Computed values

Re_2/m-HfO2(-111) (clean surface), best structure from the search, no reaction with the substrate / HSE06+D3(BJ)//r2SCAN+rVV10 (remark: the same calculation in r2SCAN+rVV10 missed its lab check; rests on an intact structure that is metastable against reacting with the surface) / average adatom–adatom binding energy per atom of the cluster, isolated-adatom reference (positive = attractive): 1.46 eV / adatom detachment energy (one atom, final state an isolated adatom): 2.91 eV / per-atom atomisation energy of the adsorbed cluster into gas-phase atoms, leaving the clean slab: 3.20 eV